Simulation summary

Ga7Al24AsN32 in #8 by r2SCANh -> net magnetic moment μ 0.00 μB/atom
Sr16Al24O48Se3Cl in #216 by r2SCAN -> net magnetic moment μ 0.00 μB/atom
SrIBr in #62 by r2SCAN+rVV10 -> net magnetic moment μ 0.00 μB/atom
Pd4Pt4Cd in I4/mmm by r2SCAN -> net magnetic moment μ 0.00 μB/atom
Ti5Ta in #189 by r2SCAN -> net magnetic moment μ 0.00 μB/atom
CrAl6 in #63 by revTPSS (remark: the magnetic order is undecided) -> net magnetic moment μ 0.09 μB/atom
AgGa5Se4S4 in #81 by r2SCAN -> net magnetic moment μ 0.00 μB/atom
In2TeSe2 in #166 by r2SCAN+rVV10 -> net magnetic moment μ 0.00 μB/atom
Sc3InN2 in #194 by r2SCAN+rVV10 -> net magnetic moment μ 0.00 μB/atom
Cs4Ca3Cl10 in #139 by r2SCAN+rVV10 -> net magnetic moment μ 0.00 μB/atom
Rh2ZrSi in #63 by r2SCAN -> net magnetic moment μ 0.00 μB/atom
Ba3SnO5 in #38 by r2SCAN -> net magnetic moment μ 0.00 μB/atom